First-principles data

Crystal & Space group & Method & Remark & Result \\
\hline
KNaTeO3·3H2O & P31c & r2SCAN & signs depend on the cell's orientation & piezoelectric strain coefficient (d11) 1.9 pC/N; piezoelectric strain coefficient (d15) 9.4 pC/N; piezoelectric strain coefficient (d31) -3.2 pC/N; piezoelectric strain coefficient (d33) 11.3 pC/N \\
demicheleite-(Cl) (bismuth thiochloride) & - & r2SCAN+rVV10 and r2SCAN & - & electron Frohlich coupling 2.62; electron polaron binding 63 meV; electron polaron mass 1.4 m_e; hole Frohlich coupling 2.46; hole polaron binding 60 meV; hole polaron mass 1.2 m_e \\